crystal & space group & case & theory & remark & result \\
\hline
GaInS$_{2}$ & - & atomically thin sheet, two stacked monolayers, same orientation, sulfur over hollow sites & DFT-LDA & doubtful & IP 6.4 eV \\
HgCd$_{3}$Se$_{2}$Te$_{2}$ & No. 156 & - & r2SCAN meta-GGA & doubtful: the gap is so narrow that the bands may be inverted & harmonic average of the effective mass of holes over crystal directions 0.128 m₀ \\